Computed values

Formula; Method; Remark; Result
a single Pd adatom at an A step (with a square microfacet) of Zn(0001); r2SCAN+rVV10; "this method missed its lab check on barriers; a lower route may have been missed; the adatom is metastable, as it's lower once it enters or rearranges the surface"; barrier to adatom hopping along the ascending step edge, on the lower terrace side 0.236 eV
a single Hf adatom at a close-packed step of Nb(110); r2SCAN+rVV10; "this method missed its lab check on barriers; the slab's magnetism may be an artefact"; "barrier to adatom hopping along the ascending step edge, on the lower terrace side 0.331 eV; E_ex for descent of the step (from the upper edge) 0.476 eV"
a single Ta adatom at a B step (with a triangular microfacet) of Al(111); PBEsol; "the same calculation in r2SCAN+rVV10 missed its lab check on barriers; the adatom is metastable, as it's lower once it enters or rearranges the surface; it may sink or react before it hops; the adatom is partly embedded, or the surface buckles under it"; barrier to adatom hopping along the ascending step edge, on the lower terrace side 0.307 eV
stepped V(110) surface with a single Ag adatom at a close-packed step; r2SCAN+rVV10; this method missed its lab check on barriers; "barrier to adatom hopping along the ascending step edge, on the lower terrace side 0.128 eV; ΔE_ES for the hopping mechanism, E_TS(descent) − E_TS(terrace) 0.834 eV"